Computed values

With PBEsol ΔSCF on r2SCAN+rVV10 geometries, we obtain for a C atom (bonded to 2 H and 2 C; one of 2 alike) of intact adsorbed BuNH2 on Ru(0001), with a quarter layer of O in hcp hollows (2×2) (coverage 0.99 per nm²) (remark: not checked against measurements; the hole is probably overscreened in this small cell) a core-level C 1s binding-energy shift (relative to C bonded to 2 H and 2 C in gaseous BuNH2, 1.52 and 1.52 Å from its heavy neighbours, after adding the adsorbate-free surface's work function) of -0.52 eV.

Calculations on a C atom (bonded to 3 H and N; one of 2 alike) of intact adsorbed HNMe2 on amorphous HfO₂ with a surface OH density of 6.7 nm⁻² (coverage 0.84 per nm²) with HSE06 ΔSCF on r2SCAN+rVV10 geometries (remark: not checked against measurements; one small patch, and a learned potential made the glass) yield a core-level C 1s binding-energy shift (relative to C bonded to 3 H and N in gaseous HNMe2) of -0.60 eV.

With HSE06 ΔSCF on r2SCAN+rVV10 geometries, we obtain for a C atom (bonded to 3 H and Ga; one of 3 alike) of intact adsorbed GaMe3 on α-cristobalite SiO₂(101) surface with 2.4 OSi(CH3)3 and 2.4 OH groups per nm² (coverage 0.61 per nm²) (remark: not checked against measurements; one of several forms of this termination) a C 1s XPS chemical shift vs. gas-phase Ga(CH3)3 (C bonded to 3 H and Ga) of -1.51 eV.

With PBEsol ΔSCF on r2SCAN+rVV10 geometries, we obtain for a C atom (in CF; bonded to F, and to O and Al of the surface) of reacted CF2 (split into CF (on Al and O) and F (on Al)) on clean (0001) face of Al₂O₃ in the alpha phase (coverage 0.73 per nm²) (remark: not checked against measurements; other products may be lower; less sure, as electrons probably drifted into a level that the hole pulls down) a C 1s chemical shift referenced to the carbon atom bonded to 2 F in the free CF₂ molecule of -4.54 eV.

Calculations on a C atom (in C5MoO5; bonded to O, and to 3 Ir of the surface) of reacted Mo(CO)6 (split into C5MoO5 (on Ir and O) and CO (on Ir)) on Ir(111)-(2×2) with 0.25 ML of O in fcc sites (coverage 0.98 per nm²) with RPBE ΔSCF on r2SCAN+rVV10 geometries (remark: not checked against measurements; other products may be lower) yield a chemical shift ΔEb of the C 1s photoelectron line after adding the work function of the surface without adsorbates, taking C attached to O and Mo in gas-phase Mo hexacarbonyl as zero of -2.06 eV.

With PBEsol ΔSCF on r2SCAN+rVV10 geometries, we obtain for a C atom (in CO2; bonded to 2 O, and to C of the surface) of reacted CO2 (turned into C2H3O2 (with CH3 from the slab, on Si)) on Si(111), with one CH3 on each top Si atom (coverage 0.87 per nm²) (remark: not checked against measurements; other products may be lower; less sure, as electrons probably drifted into a level that the hole pulls down) a C 1s chemical shift referenced to the carbon atom bonded to 2 O in the free CO₂ molecule of -5.48 eV.

Calculations on a C atom (in C8H10O2Ru; bonded to O and Ru, and to 3 Mo of the surface; one of 2 alike) of reacted tricarbonyl(2,3-dimethylbutadiene)ruthenium (split into C8H10O2Ru (on Mo) and CO (on Mo)) on pristine Mo(110) (coverage 0.89 per nm²) with r2SCAN ΔSCF on r2SCAN+rVV10 geometries (remark: not checked against measurements; other products may be lower) yield a C 1s core-level shift (CLS), vacuum-referenced by adding the adsorbate-free surface's work function, from the C with bonded neighbors O and Ru in gaseous Ru(dmbd)(CO)₃ of -3.88 eV, an initial-state part of the C 1s shift (relative to C bonded to O and Ru in gaseous Ru(dmbd)(CO)3, after adding the adsorbate-free surface's work function) of -0.37 eV and a final-state (screening) part of the C 1s shift (relative to C bonded to O and Ru in gaseous Ru(dmbd)(CO)3, after adding the adsorbate-free surface's work function) of -3.51 eV.